DFT results

Calculations on the reaction GeCl2(g) → GeCl2* (addition to dangling bonds; the Ge atom bridges the two sites) at the two atoms of one dimer (bare Si and bare Si) on otherwise H-terminated Si(001)-(2×1) (slab model with a 2.36 nm² lateral cell) with r2SCAN+rVV10 (remark: one of the step's bonds has already formed) yield a zero-point correction to the adsorption energy before reaction of 0.04 eV.